DFT results

grain boundary diffusion of Cl along the Σ7 (321)[-111] symmetric tilt boundary in fcc Cu | PBEsol (remark: the same calculation in r2SCAN missed its lab check; may depend on the cell's width) | activation energy in the easiest direction minus the bulk's -0.53 eV | activation energy in the easiest direction minus the bulk's, plus the segregation energy -1.46 eV